Computed values

At the r²SCAN+rVV10 with HSE06 band edges level, a substitutional P impurity at the Se site (P_Se) in monoclinic AuAgTeSe3 (P21/m) (site 2e at 0.4 0.25 0.35, in the growth that favours it most) shows an E_form (EF at midgap) of 1.19 eV.
At the r²SCAN+rVV10 with HSE06 band edges level, N on O's site in Pb2Ti3O8 (C2/m) (site 4i at 0.09 0 0.4, in the growth that favours it most) (remark: further charges may be stable) shows an E_form (EF at midgap) of 1.86 eV.
At the r²SCAN with HSE06 band edges level, Ca vacancy in Ca2ThSi8O20 (I422) (in the growth that favours it most) (remark: further charges may be stable) shows an E_form (EF at midgap) of 1.65 eV.
At the r²SCAN+rVV10 with HSE06 band edges level, a Cu vacancy defect (Vac_Cu) in monoclinic MgCu2SiTe3S (Cm) (in the growth that favours it most) shows an E_form (EF at midgap) of -0.16 eV.
According to r²SCAN with HSE06 band edges, a substitutional Li impurity at the Sr site (Li_Sr) in triclinic Sr2Sc2B4O11 (P-1) (in the growth that favours it most) (remark: further charges may be stable) has an E_form (EF at midgap) of 0.35 eV.
At the r²SCAN with HSE06 band edges level, Al on Si's site in KSi2P3 (C2/c) (site 8f at 0.25 0.19 0.75, in the growth that favours it most) shows an E_form (EF at midgap) of 0.53 eV.
At the r²SCAN with HSE06 band edges level, a vanadium antisite on the Cd site in brannerite V2CdO6 (in the growth that favours it most) (remark: further charges may be stable) shows an E_form (EF at midgap) of -0.21 eV.
At the r²SCAN+rVV10 with HSE06 band edges level, a H interstitial defect (H_i) in tetragonal La10Se19 (P42/n) (in the growth that favours it most) shows an E_form (EF at midgap) of 1.30 eV.
According to r²SCAN+rVV10 with HSE06 band edges, a substitutional Mg impurity at the In site (Mg_In) in chalcopyrite In0.5Ga0.5As (in the growth that favours it most) has an E_form (EF at midgap) of 0.40 eV.
According to r²SCAN with HSE06 band edges, an O vacancy defect (Vac_O) in pseudowollastonite (CaSiO3) (C2/c) (site 8f at 0.15 0.15 0.19, in the growth that favours it most) (remark: further charges may be stable) has an E_form (EF at midgap) of 1.06 eV.
According to r²SCAN+rVV10 with HSE06 band edges, a Ge vacancy defect (Vac_Ge) in monoclinic PdGeO4 (C2/m) (in equilibrium with the phases into which the crystal would decompose) has an E_form (EF at midgap) of 4.54 eV.
According to r²SCAN with HSE06 band edges, Y vacancy in half-Heusler YPdSb (F-43m) (in the growth that favours it most) has an E_form (EF at midgap) of 1.33 eV.
According to r²SCAN+rVV10 with HSE06 band edges, N on Se's site in Cd3Te2Se (Cc) (in the growth that favours it most) has an E_form (EF at midgap) of 2.75 eV.
At the r²SCAN+rVV10 with HSE06 band edges level, an O antisite on the Ge site (O_Ge) in inverse perovskite Sr3GeO (Pnma) (in the growth that favours it most) (remark: further charges may be stable) shows an E_form (EF at midgap) of 1.95 eV.
According to r²SCAN with HSE06 band edges, an O vacancy defect (Vac_O) in hexagonal CoAgO2 (P63/mmc) (site 4e at 0 0 0.09, in the growth that favours it most) (remark: further charges may be stable) has an E_form (EF at midgap) of 2.38 eV.
According to r²SCAN+rVV10 with HSE06 band edges, a substitutional F impurity at the Se site (F_Se) in cubic ordered CdTe0.25Se0.75 (P-43m) (in the growth that favours it most) has an E_form (EF at midgap) of 0.77 eV.
According to r²SCAN+rVV10 with HSE06 band edges, a substitutional F impurity at the Se site (F_Se) in B1 PbSe (in the growth that favours it most) (remark: further charges may be stable) has an E_form (EF at midgap) of 0.63 eV.
At the r²SCAN with HSE06 band edges level, a substitutional Li impurity at the Zn site (Li_Zn) in monoclinic ordered Mg0.25Zn0.75O (Cm) (site 2a at 0.25 0 0.91, in the growth that favours it most) (remark: further charges may be stable) shows an E_form (EF at midgap) of 0.77 eV.
At the r²SCAN+rVV10 with HSE06 band edges level, an O vacancy defect (Va_O) in alpha-V2O5 (Pmmn) (site 4e at 0.25 0.1 0.49, in the growth that favours it most) (remark: further charges may be stable) shows an E_form (EF at midgap) of -0.71 eV.
At the r²SCAN with HSE06 band edges level, an O interstitial (O_i) in rhombohedral BiScB2O6 (R-3) (in the growth that favours it most) (remark: further charges may be stable) shows an E_form (EF at midgap) of 0.61 eV.
At the r²SCAN with HSE06 band edges level, a substitutional N impurity at the O site (N_O) in monoclinic VLaO4 (site 4e at 0.34 0.61 0.02, in the growth that favours it most) (remark: further charges may be stable) shows an E_form (EF at midgap) of 2.31 eV.
At the r²SCAN+rVV10 with HSE06 band edges level, a substitutional Si impurity at the P site (Si_P) in monoclinic Ba2GeP2 (P21/c) (site 4e at 0.24 0.1 0.67, in the growth that favours it most) shows an E_form (EF at midgap) of 1.65 eV.
At the r²SCAN with HSE06 band edges level, an Ag antisite on the Ga site (Ag_Ga) in monoclinic Ga2Ag2SeS3 (C2) (in the growth that favours it most) (remark: further charges may be stable) shows an E_form (EF at midgap) of 1.18 eV.
According to r²SCAN+rVV10 with HSE06 band edges, a substitutional Ba impurity at the K site (Ba_K) in monoclinic K3BAs2 (C2/c) (site 8f at 0.2 0.45 0.98, in the growth that favours it most) (remark: further charges may be stable) has an E_form (EF at midgap) of 1.56 eV.